Calculated properties

Task: estimate the r²SCAN result for the (111) surface plane of Zr₃SnO₈ in P2, No. 3.
Answer: E_surf 1.37 J/m2

Q: What does r²SCAN give for the (121) surface of SmAlO3 in Pnma?
A: The E_surf is 1.63 J/m2.

Task: estimate the r²SCAN result for the (11-23) surface of SrZnGe in P-6m2.
Answer: E_surf 0.92 J/m2

Task: estimate the r²SCAN result for the (010) surface of Sc2Co3Si5 in C2/c.
Answer: E_surf 1.67 J/m2